Compound; Symmetry; Case; Functional; Remark; EA [eV]
ordered MoS0.5Se1.5; P2/m; 2D slab, 3 monolayers; GGA-PBE; doubtful; 3.88
Na2HgO2(110) surface; I4/mmm; slab thickness = 7.4 Å; GGA-PBE; -; 2.95